We ran PBE on SmNi3Ge2 [P6/mmm] (remark: 4f moments left out) and found that its net magnetization is 0.00 μB per atom.

When triclinic trichromium tetroxide (Cr<sub>3</sub>O<sub>4</sub>) [No. 2] is calculated with HSE06, the net magnetization is 0.00 μB per atom.

We ran HSE06 on chalcopyrite copper thiogallate and found that its net magnetization is 0.00 μB per atom.

We ran r²SCAN on tetragonal SrRh<sub>2</sub>Sb<sub>2</sub> [No. 129] (remark: the magnetic order is undecided) and found that its net magnetization is 0.00 μB per atom.

We ran r²SCAN on orthorhombic ThMnCuGe<sub>2</sub> [No. 67] and found that its net magnetization is 0.67 μB per atom.

We ran PBE on tetragonal Cu<sub>4</sub>TiSe<sub>4</sub> [No. 111] and found that its net magnetization is 0.00 μB per atom.

We ran r²SCAN on CdInAsS [P3m1] and found that its net magnetization is 0.00 μB per atom.

We ran r2SCAN+rVV10 on NaReO4 [Cmcm] and found that its net magnetization is 0.00 μB per atom.

We ran r²SCAN on tetragonal gadolinium oxide hydroxide (GdO(OH)) [No. 129] and found that its net magnetization is 0.00 μB per atom.

We ran PBE on orthorhombic Hf<sub>3</sub>Pd<sub>2</sub>Si<sub>3</sub> [No. 63] and found that its net magnetization is 0.00 μB per atom.

We ran r²SCAN on Li5Ca2Zr3N7 [R3m] and found that its net magnetization is 0.00 μB per atom.

When TlOCl [P4/nmm] is calculated with optB86b-vdW, the net magnetization is 0.00 μB per atom.

When rhombohedral Sc<sub>5</sub>SnS<sub>4</sub> [No. 166] is calculated with PBE, the net magnetization is 0.00 μB per atom.

We ran r²SCAN on orthorhombic KCr<sub>2</sub>RuO<sub>6</sub> [No. 20] (remark: the magnetic order is undecided) and found that its net magnetization is 0.30 μB per atom.

We ran r2SCAN+U on rhombohedral Cr<sub>3</sub>VO<sub>6</sub> [No. 146] and found that its net magnetization is 0.10 μB per atom.

We ran r²SCAN on cubic Cs<sub>2</sub>TlAsBr<sub>6</sub> [No. 225] and found that its net magnetization is 0.00 μB per atom.

We ran r2SCAN+rVV10 on orthorhombic SrCu<sub>2</sub>GeSe<sub>4</sub> [No. 40] and found that its net magnetization is 0.00 μB per atom.

When tetragonal Li<sub>2</sub>ZnGeSe<sub>4</sub> [No. 82] is calculated with HSEsol, the net magnetization is 0.00 μB per atom.

We ran PBE on AgCd2I7 [I212121] and found that its net magnetization is 0.00 μB per atom.

We ran r2SCAN+U on monoclinic Li<sub>3</sub>Co<sub>5</sub>O<sub>8</sub> [No. 12] and found that its net magnetization is 0.12 μB per atom.

When trigonal HfMoO<sub>4</sub>(TeO<sub>3</sub>) [No. 156] is calculated with r2SCAN+D4, the net magnetization is 0.00 μB per atom.

When Cs3Lu2Cl9 [P-3m1] is calculated with r²SCAN, the net magnetization is 0.00 μB per atom.

When orthorhombic Cs<sub>2</sub>ScBr<sub>5</sub> [No. 63] is calculated with r2SCAN+rVV10, the net magnetization is 0.00 μB per atom.

We ran PBE on tetragonal Th<sub>6</sub>IrZn<sub>2</sub> [No. 87] and found that its net magnetization is 0.00 μB per atom.